Sn2Ge2SeSTe2 in No. 6 | rev-vdW-DF2 | shortest Sn–X distance (X in the first shell) 2.651 Å | maximum distance from Sn to its first-shell neighbors 2.948 Å
Ni3Cu3Sn2 in No. 6 | DFT-PBEsol | shortest Sn–X distance (X in the first shell) 2.616 Å | maximum distance from Sn to its first-shell neighbors 2.733 Å
SnPbSSe in No. 6 | rev-vdW-DF2 | shortest Sn–X distance (X in the first shell) 2.588 Å | maximum distance from Sn to its first-shell neighbors 2.815 Å
Sn4Ge9Si3 in Cm | DFT-PBE | shortest Sn–X distance (X in the first shell) 2.604 Å | maximum distance from Sn to its first-shell neighbors 2.795 Å
ordered Sn0.75Ge0.25 in No. 12 | DFT-PBEsol | shortest Sn–X distance (X in the first shell) 2.830 Å | maximum distance from Sn to its first-shell neighbors 3.114 Å
ordered Sn0.125Ge0.875 in No. 8 | DFT-PBEsol | shortest Sn–X distance (X in the first shell) 2.586 Å | maximum distance from Sn to its first-shell neighbors 2.629 Å
Pb4SnTe5 in C2/m | DFT-PBEsol | shortest Sn–X distance (X in the first shell) 3.158 Å | maximum distance from Sn to its first-shell neighbors 3.159 Å
Ag10Cu2Sn3Sb in No. 6 | DFT-r2SCAN | shortest Sn–X distance (X in the first shell) 2.822 Å | maximum distance from Sn to its first-shell neighbors 3.086 Å
SnSi3CGe3 in No. 8 | DFT-PBEsol | shortest Sn–X distance (X in the first shell) 2.251 Å | maximum distance from Sn to its first-shell neighbors 2.251 Å
Sn4AsF4Cl in No. 8 | rev-vdW-DF2 | shortest Sn–X distance (X in the first shell) 2.137 Å | maximum distance from Sn to its first-shell neighbors 2.937 Å
HfZrSn2Se8 in C2 | DFT-PBEsol | shortest Sn–X distance (X in the first shell) 2.551 Å | maximum distance from Sn to its first-shell neighbors 2.555 Å
ordered Sn0.25Si0.25Ge0.5 in No. 6 | DFT-PBEsol | shortest Sn–X distance (X in the first shell) 2.598 Å | maximum distance from Sn to its first-shell neighbors 2.657 Å